Simulation summary

compound & symmetry & case & theory & remark & result \\
\hline
3C-SiC & - & Fe_{Si}, neutral & r2SCAN + T-matrix and Boltzmann transport & this method missed its lab check; may not be converged in the phonon mesh & concentration of defects at which the phonon thermal conductivity at 300 K falls by 10% 7.2e+18 cm⁻³; concentration of defects at which the phonon thermal conductivity at 300 K falls by 50% 1.7e+20 cm⁻³ \\
MgO & - & N_{i}, charge -1, no free-carrier scattering & r2SCAN + T-matrix and Boltzmann transport & this method missed its lab check on dopants that give free carriers; the defect's scattering is probably a little low; rough, as an atom is too loosely held to be harmonic & concentration of defects at which the phonon thermal conductivity at 300 K falls by 10% 1.5e+19 cm⁻³; concentration of defects at which the phonon thermal conductivity at 300 K falls by 50% 2.2e+20 cm⁻³ \\
C & Fd-3m, No. 227 & La_{C}, charge -1, no free-carrier scattering & PBEsol (partly with r2SCAN force constants) + T-matrix and Boltzmann transport & the same calculation in r2SCAN missed its lab check on dopants that give free carriers; from a small supercell, whose images affect the defect strongly & concentration of defects at which the phonon thermal conductivity at 300 K falls by 10% 1.3e+18 cm⁻³; concentration of defects at which the phonon thermal conductivity at 300 K falls by 50% 1.5e+19 cm⁻³ \\
GaN & - & Au_{Ga}, charge +1, 3 unpaired electrons, no free-carrier scattering, averaged over directions & r2SCAN + T-matrix and Boltzmann transport & this method missed its lab check on dopants that give free carriers; the defect's scattering is probably a little low; leaves out scattering by the defect's spin or reorientation & concentration of defects at which the phonon thermal conductivity at 300 K falls by 10% 2e+18 cm⁻³; concentration of defects at which the phonon thermal conductivity at 300 K falls by 50% 4.6e+19 cm⁻³ \\
corundum-type Ga2O3 & - & H_{i}, charge +1, no free-carrier scattering, averaged over directions & r2SCAN + T-matrix and Boltzmann transport & this method missed its lab check on dopants that give free carriers; the defect's scattering is probably a little low & concentration of defects at which the phonon thermal conductivity at 300 K falls by 10% 1.8e+20 cm⁻³ \\
ZnInGaO4 & R3m, No. 160 & W_{Ga}, ordered model, charge +3, no free-carrier scattering, averaged over directions & r2SCAN + T-matrix and Boltzmann transport & this method missed its lab check on dopants that give free carriers; the defect's scattering is probably a little low; the real, disordered material conducts heat much less well & concentration of defects at which the phonon thermal conductivity at 300 K falls by 10% 2.1e+19 cm⁻³; concentration of defects at which the phonon thermal conductivity at 300 K falls by 50% 3.8e+20 cm⁻³ \\
AlN & - & Pt_{Al}, neutral, 3 unpaired electrons, averaged over directions & r2SCAN + T-matrix and Boltzmann transport & this method missed its lab check; leaves out scattering by the defect's spin or reorientation & concentration of defects at which the phonon thermal conductivity at 300 K falls by 10% 2.1e+18 cm⁻³; concentration of defects at which the phonon thermal conductivity at 300 K falls by 50% 4.6e+19 cm⁻³ \\
rutile GeO2 & P42/mnm & N on O's site, charge -1, no free-carrier scattering, averaged over directions & PBEsol (partly with r2SCAN force constants) + T-matrix and Boltzmann transport & the same calculation in r2SCAN missed its lab check on dopants that give free carriers; the defect's scattering is probably a little low & concentration of defects at which the phonon thermal conductivity at 300 K falls by 10% 2.7e+20 cm⁻³ \\